{"compound": "rhombohedral Sb", "space_group": "R-3m", "system": "+1% uniaxial strain along [11-20]", "method": "WC", "remark": "doubtful", "density of states within about 0.2 eV of the Fermi level [states/eV per atom]": 0.084}